Simulation summary

Task: estimate the r²SCAN+rVV10 with PBEsol's Born charges and ε∞ result for rutile-type TiO2 with 1 Y and 1 Ta substituted on the Ti sublattice per 16-formula-unit cell (lowest arrangement found, stress-free, space group Cm, the ideal rutile cell's axes a ≤ b, single domain at 0 K and fixed strain) (remark: this method missed its lab check; the rutile cell can't hold a distortion that may lower it; a very soft mode makes the permittivity uncertain along one axis; functionals disagree on how polar it is; the cell is polar, so this may be a frozen ferroelectric's response; undoped rutile TiO2 comes out much too soft).
Answer: isotropic average of the static dielectric tensor 387, static dielectric tensor component ε_aa 427, static ε_r along b 427 and static k value in the c direction 309

Task: estimate the r²SCAN+rVV10 with PBEsol's Born charges and ε∞ result for perovskite SrTiO3 with 4 Ca for Sr in 8 formula units (one quasi-random cell, (110) film at +2% biaxial strain, space group P1, pseudocubic axes a ≤ b, single domain at 0 K and fixed strain) (remark: this method missed its lab check; the perovskite cell's tilts and polarity may come from its cation order; for one orientation of the dopants; the cell is polar, so this may be a frozen ferroelectric's response; omits the quantum motion that keeps real SrTiO3 non-polar).
Answer: isotropic average of the static dielectric tensor 111, out-of-plane static κ 95.5, static dielectric tensor component ε_aa 150, static ε_r along b 43.3 and static k value in the c direction 141

Task: estimate the r²SCAN+rVV10 with PBEsol's Born charges and ε∞ result for the layered Ruddlesden-Popper perovskite Ba2TiO4 ((001) film at +2% biaxial strain, space group Cmcm, the ideal Ruddlesden-Popper cell's axes a ≤ b, single domain at 0 K and fixed strain) (remark: this method missed its lab check).
Answer: isotropic average of the static dielectric tensor 30.4, out-of-plane static κ 18.2, static dielectric tensor component ε_aa 36.5, static ε_r along b 36.5 and static k value in the c direction 18.2

Q: What does HSE06 give for Sn-doped, O-deficient polar orthorhombic Pca2_1 Hf0.5Zr0.5O2 with Sn on 6.25% of cation sites and uncompensated vacancies on 1.56% of O sites (stress-free, one quasi-random Hf15Zr15Sn2O63 cell) (remark: not checked against measurements)?
A: The mean static k value at fixed strain is 23.4, the mean optical dielectric constant is 4.63, the static relative permittivity ε_r along the long axis a at constant strain is 20.1, the ε_22(0), electronic plus ionic, at fixed strain is 24.7 and the clamped static relative permittivity along the polar axis c is 25.4.

Task: estimate the PBEsol result for TiO2 in the rutile structure with Al on 2 of the Ti sites and 1 O site left vacant in 8 formula units (lowest arrangement found, (110) film clamped to the lattice of SnO2, space group P1, the ideal rutile cell's axes a ≤ b, single domain at 0 K and fixed strain) (remark: the same calculation in r2SCAN+rVV10 missed its lab check; the cell is polar, so this may be a frozen ferroelectric's response; undoped rutile TiO2 comes out much too soft).
Answer: isotropic average of the static dielectric tensor 45.4, out-of-plane static κ 57.3, static dielectric tensor component ε_aa 45.1, static ε_r along b 47.2 and static k value in the c direction 43.9

Task: estimate the PBEsol result for anatase TiO2 with 2 In for Ti and 2 F for O in 8 formula units (lowest arrangement found, stress-free, space group P-421m, the ideal anatase cell's axes a ≤ b, single domain at 0 K and fixed strain) (remark: the same calculation in r2SCAN+rVV10 missed its lab check).
Answer: isotropic average of the static dielectric tensor 42.4, static dielectric tensor component ε_aa 51.6, static ε_r along b 51.6 and static k value in the c direction 24.1

Q: What does HSE06 give for Ti-doped monoclinic HfO2 (P21/c) with 12.5% of cation sites substituted (stress-free, one quasi-random Hf28Ti4O64 cell)?
A: The mean static k value at fixed strain is 19.6, the ε_min^S (static, smallest principal value) is 15.5, the middle eigenvalue of the static dielectric tensor at fixed strain is 20.5 and the largest principal static dielectric constant at fixed strain is 22.8.

Task: estimate the r2SCAN result for polar orthorhombic (Pca21) Hf0.5Zr0.5O2 with Gd on 3.12% of the cation sites, Sc on 3.12% of the cation sites and compensating vacancies on 1.56% of the O sites (stress-free, one quasi-random Hf15Zr15GdScO63 cell).
Answer: mean static k value at fixed strain 24.1, static relative permittivity ε_r along the long axis a at constant strain 20.7, ε_22(0), electronic plus ionic, at fixed strain 25.3 and clamped static relative permittivity along the polar axis c 26.3